First-principles data

Within r²SCAN, Cu (Fm-3m) (in biaxial tension in (110), equal strains in the plane, free along its normal) (remark: past the first instability in r2SCAN) is found to have a volume strain ε<sub>V</sub> at 8% in-plane biaxial strain of 11.6 %, a volume strain ε<sub>V</sub> at 10% in-plane biaxial strain of 15.0 %, a volume strain ε<sub>V</sub> at 12% in-plane biaxial strain of 18.6 %, a volume strain ε<sub>V</sub> at 14% in-plane biaxial strain of 22.3 %, a volume strain ε<sub>V</sub> at 16% in-plane biaxial strain of 26.2 % and a volume strain ε<sub>V</sub> at 18% in-plane biaxial strain of 30.2 %.
ZrN (Fm-3m) (under (001)[110] shear, all other stress components relaxed) was studied in r²SCAN, where its relative volume change at 21% shear strain equals 0.1 %, its relative volume change at 24.5% shear strain equals 0.4 %, its relative volume change at 28% shear strain equals 0.8 %, its relative volume change at 31.5% shear strain equals 1.6 % and its relative volume change at 35% shear strain equals 2.7 %.
An ordered alloy with Ti substituting for 1 of 16 Si atoms in Si (Fd-3m) (neutral Si<sub>15</sub>Ti supercell, space group F-43m, (111)[11-2] shear, all other stress components relaxed) was studied in r²SCAN, where its relative volume change at 19.2% shear strain equals -1.5 %, its relative volume change at 20.1% shear strain equals -1.6 % and its relative volume change at 20.6% shear strain equals -1.7 %.
Ru (P63/mmc) (under a constant hydrostatic pressure of 4 GPa, in shear on (0001) along [1-100], other stresses relaxed, stress and strain counted from the hydrostatic state) was studied in r²SCAN, where its relative volume change at 1.4% shear strain equals 0.0 %, its relative volume change at 3.5% shear strain equals 0.1 %, its relative volume change at 7% shear strain equals 0.3 %, its relative volume change at 10.5% shear strain equals 0.6 %, its relative volume change at 12.2% shear strain equals 0.8 % and its relative volume change at 14% shear strain equals 1.0 %.